DFT results

As$_4$S$_3$O in #1; rVV10 (remark: doubtful: the cell and its end members may not have kept one structure); energy relative to the composition-weighted average of AsS and AsO in their C2/m forms 16.19 meV per atom